First-principles data

At the r2SCAN+rVV10 level, one Br atom on free-standing graphene with a six-atom hole (one ring) whose 6 rim atoms each carry one H (at the transition state for passing through) (remark: within the noise) shows a guest-only harmonic frequency, 3rd highest mode (sheet fixed, imaginary shown negative) of -95 cm^-1.
According to DD-r2SCAN, the V(N)–C(Si) center in β-Si₃N₄ (on the N site with 3 Si neighbours at a mean 1.73 Å, net spin 1 μB at charge +2 and 0 μB at charge +1) (remark: one charge is never the lowest (negative U); such values missed their lab check) has a free-to-bound emission linewidth at 0 K (electron capture in charge state +2) of 0.67 eV.